Formula & Symmetry & Case & Functional & Remark & Result \\
\hline
monoclinic zirconia & - & K in an interstitial position (K_i) & DD-RSH-CAM & this charge state isn't settled & nearest-neighbour K–O distance, charge state -1 2.24 Å \\
HfO2 & Pca21 & interstitial K & DD-RSH-CAM & - & nearest-neighbour K–O distance, charge state +1 2.26 Å; nearest-neighbour K–O distance, charge state 0 2.27 Å \\
cubic indium oxide & - & K in an interstitial position (K_i) & DD-RSH-CAM & - & nearest-neighbour K–O distance, charge state +1 2.43 Å \\
B-tantalum pentoxide & #15 & K substitutional on Ta (K_Ta) & HSE & this charge state isn't settled & nearest-neighbour K–O distance, charge state -4 2.30 Å; displacement of K from the lattice site in charge state -4 0.11 Å \\
α-tin monoxide & #129 & K in an interstitial position (K_i) & r2SCAN+rVV10 & - & nearest-neighbour K–O distance, charge state +1 2.54 Å \\
α-Al2O3 & R-3c & K on Al's site & DD-RSH-CAM & - & nearest-neighbour K–O distance, charge state +3 2.16 Å; displacement of K from the lattice site in charge state +3 0.54 Å; nearest-neighbour K–O distance, charge state +2 2.16 Å; displacement of K from the lattice site in charge state +2 0.51 Å; nearest-neighbour K–O distance, charge state +1 2.17 Å; displacement of K from the lattice site in charge state +1 0.51 Å \\